With HSE06 hybrid DFT, we obtain for C on Al's site next to a vacancy of Al in α-Al2O3 (R-3c) (charge +3, spin 5/2, about C1 symmetry, nucleus: Al with 6 O at 1.83 to 2.00 Å, 1.98 Å from the atom with the most spin) a quadrupole coupling eQVzz/h of ²⁷Al of 5.61 MHz, a field-gradient asymmetry η of 0.28, a net spin on the atom (in its Voronoi cell) of -0.016 electrons, a net s spin on the atom (in its PAW sphere) of -0.005 electrons, a net p spin on the atom (in its PAW sphere) of -0.009 electrons and a net d spin on the atom (in its PAW sphere) of -0.004 electrons.